DFT results

glassy Hf₀.₈₄La₀.₁₆O₁.₄₂N₀.₃₃₃
functional: r2SCAN+rVV10
remark: a learned potential made the glass
density: 9.036 g/cm³
Young's modulus: 141 GPa
mean coordination of the cations: 6.22
mean bond length: 2.191 Å
formation energy: -3.32 eV/atom

glassy 58.7Al₂O₃–41.3HfO₂ (mol%)
functional: r2SCAN+rVV10
remark: a learned potential made the glass
density: 5.211 g/cm³
Young's modulus: 155 GPa
mean coordination of the cations: 5.08
mean bond length: 1.901 Å
formation energy: -3.36 eV/atom

glassy As₄₀Sb₂₃Se₃₇
functional: r2SCAN+rVV10
remark: a learned potential made the glass
density: 5.030 g/cm³
Young's modulus: 22.4 GPa
mean coordination: 2.69
mean bond length: 2.570 Å
formation energy: -0.0271 eV/atom

glassy 88.3ZnO–11.7Al₂O₃ (mol%)
functional: r2SCAN+rVV10
remark: a learned potential made the glass
density: 4.917 g/cm³
Young's modulus: 97.5 GPa
mean coordination of the cations: 4.13
mean bond length: 1.938 Å
formation energy: -1.95 eV/atom

amorphous Sb39Ge8Te53
functional: r2SCAN+rVV10
remark: a learned potential made the glass
density: 5.831 g/cm³
Young's modulus: 23.5 GPa
mean coordination: 2.73
mean bond length: 2.860 Å
formation energy: 0.0193 eV/atom

glassy 86.4SnO₂–13.6Ga₂O₃ (mol%)
functional: r2SCAN+rVV10
remark: a learned potential made the glass
density: 6.347 g/cm³
Young's modulus: 134 GPa
mean coordination of the cations: 5.65
mean bond length: 2.035 Å
formation energy: -1.79 eV/atom

glassy 72HfO₂–28TiO₂ (mol%)
functional: r2SCAN+rVV10
remark: a learned potential made the glass
density: 8.090 g/cm³
Young's modulus: 145 GPa
mean coordination of the cations: 6.29
mean bond length: 2.069 Å
formation energy: -3.61 eV/atom

glassy 50SnO₂–33.7GeO₂–16.3In₂O₃ (mol%)
functional: r2SCAN+rVV10
remark: a learned potential made the glass
density: 6.112 g/cm³
Young's modulus: 113 GPa
mean coordination of the cations: 5.52
mean bond length: 2.031 Å
formation energy: -1.75 eV/atom

glassy Al₀.₅₁Ba₀.₃₉Hf₀.₁O₀.₈₅₆N₀.₃₃₃
functional: r2SCAN+rVV10
remark: a learned potential made the glass
density: 4.797 g/cm³
Young's modulus: 75.5 GPa
mean coordination of the cations: 5.03
mean bond length: 2.327 Å
formation energy: -2.65 eV/atom

glassy As₄₅Te₃₇Se₁₈
functional: r2SCAN+rVV10
remark: a learned potential made the glass
density: 5.056 g/cm³
Young's modulus: 18.2 GPa
mean coordination: 2.48
mean bond length: 2.572 Å
formation energy: 0.0746 eV/atom

amorphous In44Sn27Ga23Si6 oxide
functional: r2SCAN+rVV10
remark: a learned potential made the glass
density: 6.180 g/cm³
Young's modulus: 112 GPa
mean coordination of the cations: 5.37
mean bond length: 2.052 Å
formation energy: -1.90 eV/atom

amorphous Zr65Hf35 oxynitride with 30% N
functional: r2SCAN+rVV10
remark: a learned potential made the glass
density: 7.174 g/cm³
Young's modulus: 154 GPa
mean coordination of the cations: 6.24
mean bond length: 2.150 Å
formation energy: -3.04 eV/atom

amorphous Si80Zn20 oxide
functional: r2SCAN+rVV10
remark: a learned potential made the glass
density: 2.613 g/cm³
Young's modulus: 58.4 GPa
mean coordination of the cations: 3.92
mean bond length: 1.681 Å
formation energy: -2.74 eV/atom

amorphous Ni64Al20P16
functional: r2SCAN
remark: a learned potential made the glass
density: 6.929 g/cm³
mean coordination: 11.7
mean bond length: 2.506 Å
formation energy: -0.437 eV/atom

glassy 38.9In₂O₃–40.3SnO₂–20.8WO₃ (mol%)
functional: r2SCAN+rVV10
remark: a learned potential made the glass
density: 6.716 g/cm³
Young's modulus: 98.7 GPa
mean coordination of the cations: 5.63
mean bond length: 2.086 Å
formation energy: -1.87 eV/atom

glassy 90ZrO₂–10SrO (mol%)
functional: r2SCAN+rVV10
remark: a learned potential made the glass
density: 5.317 g/cm³
Young's modulus: 132 GPa
mean coordination of the cations: 6.45
mean bond length: 2.180 Å
formation energy: -3.65 eV/atom

glassy 91.3SiO₂–8.7Y₂O₃ (mol%)
functional: r2SCAN+rVV10
remark: a learned potential made the glass
density: 2.766 g/cm³
Young's modulus: 73.8 GPa
mean coordination of the cations: 4.32
mean bond length: 1.771 Å
formation energy: -3.10 eV/atom

amorphous Si36Al35Hf29 oxide
functional: r2SCAN+rVV10
remark: a learned potential made the glass
density: 4.744 g/cm³
Young's modulus: 112 GPa
mean coordination of the cations: 4.84
mean bond length: 1.868 Å
formation energy: -3.23 eV/atom

glassy 64.3HfO₂–19Ta₂O₅–16.7TiO₂ (mol%)
functional: r2SCAN+rVV10
remark: a learned potential made the glass
density: 8.096 g/cm³
Young's modulus: 130 GPa
mean coordination of the cations: 6.15
mean bond length: 2.047 Å
formation energy: -3.42 eV/atom

glassy 68In₂O₃-32Ga₂O₃ (mol%)
functional: r2SCAN+rVV10
remark: a learned potential made the glass
density: 6.372 g/cm³
Young's modulus: 104 GPa
mean coordination of the cations: 5.21
mean bond length: 2.081 Å
formation energy: -1.84 eV/atom

melt-quenched amorphous Fe₇₈B₁₃Co₉
functional: r2SCAN
remark: a learned potential made the glass
density: 7.537 g/cm³
mean coordination: 12.4
mean bond length: 2.512 Å
formation energy: 0.0636 eV/atom

amorphous Si59Al31Ca10 oxide
functional: r2SCAN+rVV10
remark: a learned potential made the glass
density: 2.440 g/cm³
Young's modulus: 70.3 GPa
mean coordination of the cations: 4.24
mean bond length: 1.780 Å
formation energy: -3.07 eV/atom

melt-quenched amorphous Co₆₇Zr₁₇P₁₆
functional: r2SCAN
remark: a learned potential made the glass
density: 7.832 g/cm³
mean coordination: 12.0
mean bond length: 2.610 Å
formation energy: -0.297 eV/atom

glassy 65HfO₂–35BaO (mol%)
functional: r2SCAN+rVV10
remark: a learned potential made the glass
density: 7.738 g/cm³
Young's modulus: 87.3 GPa
mean coordination of the cations: 6.47
mean bond length: 2.368 Å
formation energy: -3.59 eV/atom

glassy 34.2La₂O₃–36.2TiO₂–29.5ZrO₂ (mol%)
functional: r2SCAN+rVV10
remark: a learned potential made the glass
density: 5.502 g/cm³
Young's modulus: 92.0 GPa
mean coordination of the cations: 6.45
mean bond length: 2.294 Å
formation energy: -3.64 eV/atom

melt-quenched amorphous Ni₆₄Zr₁₉Ti₁₇
functional: r2SCAN
remark: a learned potential made the glass
density: 7.674 g/cm³
mean coordination: 12.0
mean bond length: 2.672 Å
formation energy: -0.324 eV/atom

melt-quenched amorphous Fe₇₄Si₁₃Zr₇Ta₆
functional: r2SCAN
remark: a learned potential made the glass
density: 7.936 g/cm³
mean coordination: 12.4
mean bond length: 2.644 Å
formation energy: -0.0425 eV/atom

glassy 69.5La₂O₃–30.5ZrO₂ (mol%)
functional: r2SCAN+rVV10
remark: a learned potential made the glass
density: 6.157 g/cm³
Young's modulus: 88.5 GPa
mean coordination of the cations: 6.51
mean bond length: 2.406 Å
formation energy: -3.69 eV/atom

glassy 50.6SiO₂–34.5TiO₂–14.9Nb₂O₅ (mol%)
functional: r2SCAN+rVV10
remark: a learned potential made the glass
density: 3.197 g/cm³
Young's modulus: 75.5 GPa
mean coordination of the cations: 4.64
mean bond length: 1.794 Å
formation energy: -2.99 eV/atom

glassy Ge₇Te₇₈S₁₅
functional: r2SCAN+rVV10
remark: a learned potential made the glass
density: 5.250 g/cm³
Young's modulus: 18.4 GPa
mean coordination: 2.34
mean bond length: 2.693 Å
formation energy: 0.0559 eV/atom

amorphous As27In19Se54
functional: r2SCAN+rVV10
remark: a learned potential made the glass
density: 4.987 g/cm³
Young's modulus: 24.7 GPa
mean coordination: 3.09
mean bond length: 2.581 Å
formation energy: -0.275 eV/atom

glassy As₄₀Se₃₁Te₂₉
functional: r2SCAN+rVV10
remark: a learned potential made the glass
density: 4.944 g/cm³
Young's modulus: 17.2 GPa
mean coordination: 2.42
mean bond length: 2.541 Å
formation energy: 0.0443 eV/atom